Computed values

C₇H₅NO₅ (space group P1̄) (+1.5% biaxial strain in the (001) plane) was studied in r2SCAN+D3(BJ)-ATM, where its me* equals 3.66 m_0.